compound	space group	system	method	remark	result
Mo diffusion along the coincidence-site-lattice interface between Rh(111) and O-terminated α-quartz SiO2(0001)	-	13:4 supercell match, relative rotation 13.9°, with the strain (-1.5% and -1.5%) applied to SiO2	r2SCAN	this method missed its lab check; an idealized interface; metastable, as the host can rebuild around the defect; not relaxed in its magnetic state	segregation energy relative to the most stable site in bulk Rh (negative = favourable) -1.08 eV
encounter complex for gas-phase conversion of HfH2I2 and AlH3 into HfH3I and AlH2I by ligand exchange	-	multiplicity = 1	PBE0-D3(BJ)//ωB97X-D3(BJ)	not checked against measurements	H − H(separated reactants) at 298 K -190.4 kJ mol⁻¹
pristine Ru(0001)	-	band of the Al-C stretch of CH3 bonded to Al (mixed with the rock of CH3 bonded to Al; one mode per cell) at the reacting site after the step AlMe3 → AlMe2* + Me*, slab model with a cell area of 1.0 nm²	rev-vdW-DF2	not checked against measurements; the product may have lower forms	infrared band strength per cell for out-of-plane polarisation 13 km/mol
clean m-ZrO2(-111)	-	reaction Zr(OiPr)4* + 4 H* (on O) → Zr vacancy holding 4 H + Zr(OiPr)4(g) at a top Zr atom (originally bonded to 6 O), in-plane supercell area: 1.33 nm2	RPBE//r²SCAN+rVV10	not checked against measurements; a state may be metastable; the last uptake includes an O atom's return to its site	energy required for desorption of the etch product 0.13 eV
amorphous oxide of Ga and Zn in the atomic ratio 2:1	-	O atom (bonded to 1 Ga and 3 Zn; 2.41 Å from the defect) at an O vacancy with one H 2.3 Å away (charge -1; as H on metal; the missing O was bonded to 2 Ga and 1 Zn; the metals nearest to the vacant site are Zn at 1.2 Å, Ga at 1.7 Å, Ga at 2.5 Å, Ga at 3.0 Å and Ga at 3.1 Å)	LAK on r²SCAN geometries	such values missed their lab check; a learned potential made the glass; metals trap two of the electrons	¹⁷O quadrupolar coupling constant C_Q -3.61 MHz
monoclinic (P21/c) ZrO2 with Si on 3.12% of the cation sites and Ce on 3.12% of the cation sites	-	stress-free, one quasi-random Zr30SiCeO64 cell	PBEsol	not checked against measurements	shortest axis of the pseudocubic unit cell 5.158 Å; middle pseudocubic lattice parameter 5.183 Å; max(apc, bpc, cpc) 5.341 Å
gaseous Ge(CH2Ph)Cl3	-	name: (benzyl)trichlorogermane	G0W0@ωB97X-D3(BJ)//ωB97X-D3(BJ)	-	electron binding energy of occupied level 1, numbered downward from the highest with degenerate levels taken together 9.1 eV; electron binding energy of occupied level 2, numbered downward from the highest with degenerate levels taken together 9.5 eV; electron binding energy of occupied level 3, numbered downward from the highest with degenerate levels taken together 11.6 eV; electron binding energy of occupied level 4, numbered downward from the highest with degenerate levels taken together 11.8 eV; electron binding energy of occupied level 5, numbered downward from the highest with degenerate levels taken together 12.4 eV; electron binding energy of occupied level 6, numbered downward from the highest with degenerate levels taken together 12.5 eV
SiOC(CF3)(CHC(CF3)(O))* dissociation to Si* + hfac* on the (100) facet of iridium	-	hfac: hexafluoroacetylacetonate	harmonic transition-state theory on RPBE//rev-vdW-DF2	-	log10 of the forward rate constant in s⁻¹ at 200 °C 5.3; log10 of the forward rate constant in s⁻¹ at 300 °C 6.6; log10 of the forward rate constant in s⁻¹ at 400 °C 7.6; log10 kb (s⁻¹ per site, unit coverages) at 300 °C 4.4
TiSi2(001) (Strukturbericht C54, clean surface)	-	surface Si atom (bonded to Si and 4 Ti, and to Ti of the adsorbate; level with the adsorbate-free surface's top heavy atom; one of 2 alike) beside intact adsorbed TiI4, θ = 0.64 nm⁻²	r²SCAN on r²SCAN+rVV10 geometries	the thin slab distorts; the surface is metastable, as it has a lower form; partly dissociated, with a bond stretched by over 18%	ground-state q_Bader(Si) -0.61 e; Bader charge on Si in the core-hole state, including the charge of the hole -1.13 e
Rh_3 on clean monoclinic WO3(001)	-	lowest total energy among the structures sampled, no cluster-surface reaction	rev-vdW-DF2	the same calculation in r2SCAN+rVV10 missed its lab check; an atom lies within the surface; the flat form isn't level	detachment energy of one atom to an isolated adatom 0.96 eV
reaction of SnCl3I with HI to form SnCl2I2 and HCl in the gas phase	-	-	PW6B95-D3(BJ)//ωB97X-D3(BJ)	-	enthalpy of reaction at 298 K -24.6 kJ mol⁻¹
intermediate 2 for water attack cleaving the Si–O bond of Si(OH)F2–OSiH3, a cluster model of SiO2, in aqueous solution	-	6 further explicit waters, in pure water, associative path; at this point: adduct	ωB97M-V/SMD//B3LYP-D4	-	Wiberg bond index (WBI) for the Si-O bond to the departing group 0.69; partial charge on the central Si from IAO population analysis 1.95 e; IAO charge q(O) of the leaving atom -1.02 e
Ti/Co(0001) (single adatom, B step, triangular microfacet)	-	-	r²SCAN+rVV10	-	E(step foot) − E(terrace) -0.503 eV
zinc-blende GaP	-	phosphorus vacancy neighboring magnesium on the gallium site, charge +1, spin 1/2, about C3v symmetry, nucleus: P with 3 Ga at 2.32 to 2.35 Å and 1 Mg at 2.46 Å, 4.65 Å from the atom with the most spin, mean of 3 alike	HSE06	this charge is never the stable one; the isotropic part lacks core polarization	³¹P isotropic hyperfine interaction a_iso 4.44 MHz; b(³¹P) (A∥ = a + 2b) 4.11 MHz
monoclinic HfO2	-	tin on the hafnium site neighboring sulfur on the oxygen site, charge +1, spin 1/2, on the O site with 3 Hf at a mean 2.08 Å, about C1 symmetry, nucleus: S with 1 Sn at 2.33 Å, 2 O at 2.37 to 2.61 Å and 3 Hf at 2.48 to 2.88 Å, part of the defect and with the most spin	r²SCAN on HSE06 geometries	this charge is never the stable one	³³S nuclear quadrupole coupling constant -25.5 MHz; net spin within the atom's Voronoi cell 0.467 electrons
Al(CH3)3* → Al(CH3)2* + CH3* on acac-precovered (2.5 nm⁻²) Al/Sc-terminated Al3Sc(111)	-	2.03 nm² cell, acac: acetylacetonate	RPBE//rev-vdW-DF2	the layer rearranges into a higher form than its reference, and a lower one may exist; it binds differently on the clean surface; the clean surface's cell may differ in width	transition-state energy relative to that on the clean surface, both referenced to the gas phase 0.94 eV
zinc-blende SiGe	-	germanium vacancy neighboring carbon on the silicon site, alloy with ordered site occupancy, spin-only moment 1 μ_B at charge state -1, 0 μ_B at charge state -2	HISS	the same atoms are lower as another defect	generalised configuration coordinate offset ΔQ between the -1 and -2 charge states 1.61 amu^½ Å; max. atomic displacement, -1/-2 0.17 Å
rutile GeO2	P42/mnm	interstitial Au	DD-RSH-CAM + a hydrogenic model with r²SCAN's band mass	a lower state may be missing; spin-orbit coupling matters here, and is left out; not converged with the cell's size; less sure for a partly filled d or f shell; the host's gap may be too wide; this method missed its lab check	(1+/0) donor level above the valence band 5.17 eV; donor ionization energy (1+/0) 0.02 eV
parallel bilayer GaSe-type AlSe, AbbA BccB to AbbA CaaC sliding pathway	-	sites labeled bottom to top, uppercase for anions and lowercase for cations	rev-vdW-DF2	not checked against measurements	in-plane lattice parameter a constrained to the monolayer value 3.755 Å; change in the electrostatic potential jump, upper minus lower vacuum 3.3 mV; switchable 2D sheet polarization (half the size of the change in dipole per area normal to the plane) 0.015 pC/m; monolayer 2D elastic constant C11 74.5 N/m; monolayer 2D elastic constant C12 17.8 N/m
P on Si's site with added H near the interface of HfO2/SiO2 on Si0.75Ge0.25(001) strained to Si	-	2.1 Å into the Si0.75Ge0.25 from interface 1, the upper (001) face of Si0.75Ge0.25 against SiO2	HSE06	one site in one model; its depth differs with its charge	spin-only total magnetic moment of the supercell, charge state +1 1 μ_B; Hirshfeld spin on the main spin-bearing atom, Si, q = +1 0.49 μ_B
YCoGe2	Cmcm	(010)-oriented single crystal, current in the (010) plane at 90° to [001], completely diffuse boundary scattering at the surfaces	r²SCAN + a Boltzmann size-effect model	not checked against measurements; its bulk resistivity comes from a calculation that missed its lab check	295 K resistivity of a 5 nm-thick film 23.9 uOhm cm; 295 K resistivity of a 10 nm-thick film 20.5 uOhm cm; 295 K resistivity of a 20 nm-thick film 18.7 uOhm cm
wurtzite GaN	P6_3mc	manganese on the gallium site neighboring cadmium on the gallium site, charge 0, spin 3/2, about Cs symmetry, nucleus: Ga with 4 N at 1.94 to 1.97 Å, 3.17 Å from the atom with the most spin, mean of 2 alike	HSE06	the isotropic part lacks core polarization	isotropic hf interaction constant a of ⁶⁹Ga 13.2 MHz; dipolar hyperfine coupling T(⁶⁹Ga) (A∥ = A_iso + 2T) 0.76 MHz
ReF6 + Si2H6 → Re(SiH3)F5 + SiH3F (silylation, gas phase)	-	-	ωB97X-D3(BJ)	-	length of the newly formed Re–Si bond in the first product 2.50 Å; Mayer bond order between the newly bonded Re and Si atoms in the first product 0.91; Hirshfeld partial charge on the Re atom of the first product 0.72 e; distance between the newly bonded Si and F atoms in the second product 1.61 Å; Mayer bond order of the second product's new silicon–fluorine bond 1.06; q(Si) (Hirshfeld, second product) 0.43 e
monoclinic HfO2 (P21/c) alloyed with Y and V at 9.38% and 9.38% of the metal sites, respectively	-	fully relaxed, single Hf26Y3V3O64 SQS	HSE06	not checked against measurements	shortest axis of the pseudocubic unit cell 5.123 Å; middle pseudocubic lattice parameter 5.147 Å; max(apc, bpc, cpc) 5.360 Å